Simulation summary

Calculations on Cu5Fe [Cmmm] with r2SCAN yield a lattice constant a of 3.600 Å, a lattice constant b of 11.00 Å, a lattice constant c of 3.536 Å, a density of 8.864 g/cm³ and a mean distance to the nearest neighbour of 2.523 Å. With HSE12s, we obtain for Co7Fe2Pt3 [Cm] (under biaxial strain of -1% in the (001) plane) a computed band gap of 0.00 eV. With MACE-MPA-0 (machine-learned potential), we obtain for AlCuTi4 [P4/mmm] ((110) biaxial strain, ε_∥ = +1.5%, ε_⊥ = 0) an energy relative to the unstrained cell of 5.782 meV/atom and a mean in-plane stress, positive in tension of 3.693 GPa. With PBEsol, we obtain for NiSc3Zn2 [P-3m1] (9 GPa) a volume of 15.7 Å³/atom. Calculations on GeHf3N [Cmcm] (under biaxial strain of +1.6% in the (100) plane) with PBEsol yield a volume of 16.0 Å³/atom. As measured, S (orthorhombic, Fddd) has a band gap of 2.6 eV. With evGW0@r²SCAN, we obtain for cyclododecasulfur (S) a computed band gap of 3.81 eV. Calculations on CoAu2SnIn [P3m1] (spins alternating (10-10) planes) with r2SCAN yield a computed band gap of 0.00 eV. With r²SCAN+D3(BJ), we obtain for C4H9NO4Se [Pc] (4 GPa) a mean electron effective mass of 1.91 m_e.